luzonite Ga0.75Al0.25As (space group P-43m, #215), Ru dopant on a Ga site, alloy with an ordered atomic arrangement | r²SCAN with HSE06 band edges (remark: less sure for a partly filled d or f shell; a charge may not be stable) | (-/2-) double acceptor level above the valence band: 1.61 eV | (-/2-) double acceptor level below the conduction band: 0.06 eV
grain boundary diffusion of Sn along the Σ5 (210)[001] symmetric tilt grain boundary in fcc Ir | DFT (r2SCAN) (remark: this method missed its lab check) | migration energy of the substitutional tin–iridium vacancy complex along [001]: 2.54 eV | migration energy of the substitutional tin–iridium vacancy complex along [1-20]: 2.81 eV | Sn interstitial(cy) migration barrier along [001]: 1.65 eV | Sn interstitial(cy) migration barrier along [1-20]: 2.30 eV
non-crystalline Si2N2O with functional groups at areal densities of 1.7 nm⁻² (NH2), 3.4 nm⁻² (OH) and 3.4 nm⁻² (NH), etch step (*O)SiF3 + HF(g) + HF(g) → *OH + HF(g) + SiF4(g) (HF breaking the last Si-O back bond, with a second HF as the proton's relay; once the site has reacted with 2 HF; the site also has a dative bond to *NH2), the Si whose 1.77 Å bond is severed, initially bonded to F (1.64, 1.64, 1.67 Å), N (1.75 Å) and O (1.77 Å), simulation cell of 1.18 nm² | r²SCAN+rVV10 (remark: one patch of a glass that a learned potential made; one site of one small amorphous model; the reference surface relaxed to a lower form; the surface is metastable, as it has a lower form) | slab HOMO energy vs. vacuum before the reaction step: -6.08 eV | energy of the lowest unoccupied state of the initial slab, referenced to vacuum: -1.62 eV
monoclinic HfO2, Re dopant on a Hf site | r²SCAN with HSE06 band edges (remark: spin-orbit coupling matters here, and is left out; less sure for a partly filled d or f shell; an unsure finite-size correction; the host's gap may be too narrow) | (4-/5-) transition level above the valence band: 4.95 eV | (4-/5-) transition level below the conduction band: 0.73 eV